According to MACE-MPA-0 (machine-learned potential), PtHfSi (110) (Pnma, #62) (6.7 Å thick) has a γ_surf of 1.98 J/m^2.
According to PET-OMat-S (machine-learned potential), K2NiF4-type VSr2O4 (001) (12.6 Å thick) has a γ_surf of 0.57 J/m^2.
At the rigid-ion Morse (force field) level, the (100) surface of Sr2ZrSnO6 (P4/mbm) (11.6 Å film) shows a γ_surf of 1.76 J/m^2.
According to GGA-PBE, the (001) surface of CaBi2 (Cmcm) (9.0 Å film) (remark: doubtful: it includes the strain energy of another functional's geometry) has a γ_surf of 0.46 J/m^2.
At the r²SCAN level, the (010) surface of Ru5Pt (Pmmn) (6.4 Å film) shows a γ_surf of 3.09 J/m^2.
According to r²SCAN, Ag2Mo3 (100) (C2/m, #12) (13.6 Å thick) has a γ_surf of 2.60 J/m^2.
At the CHGNet 0.3.0 (machine-learned potential) level, a (10-10)-oriented surface of merenskyite (palladium ditelluride) (7.1 Å thick) shows a γ_surf of 0.17 J/m^2.
According to GGA-PBEsol, Ga2InP3 (11-20) (P3m1, #156) (5.9 Å thick) has a γ_surf of 0.80 J/m^2.
At the MEAM (force field) level, a (001)-oriented surface of aluminum (Al) (14.1 Å thick) shows a γ_surf of 0.85 J/m^2. Experimentally, Al (Fm-3m) has a mean surface energy of 0.98 J/m².
At the GGA-PBEsol level, ordered Zr0.5Ti0.5GeSi (100) (C2, #5) (4.4 Å thick) shows a γ_surf of 1.50 J/m^2.
According to GGA-PBE, ordered SrHf0.5Zr0.5O3 (100) (I4/m, #87) (11.6 Å thick) has a γ_surf of 1.09 J/m^2.
At the GGA-PBEsol level, HgCd2F6 (100) (Immm, #71) (7.7 Å thick) shows a γ_surf of 0.51 J/m^2.
At the GGA-PBEsol level, Ge2N2O (110) (Cmc2_1, #36) (14.8 Å thick) shows a γ_surf of 1.41 J/m^2.
At the PET-OMAD-S (machine-learned potential) level, the (100) surface of In3PSb2 (I-4m2) (6.8 Å film) shows a γ_surf of 0.49 J/m^2.
According to PET-OMat-S (machine-learned potential), PdCo (100) (C2/m, #12) (13.1 Å thick) has a γ_surf of 1.52 J/m^2.
According to LDA, the (11-20) surface of MgSnN2 (R3m) (6.8 Å film) has a γ_surf of 1.61 J/m^2.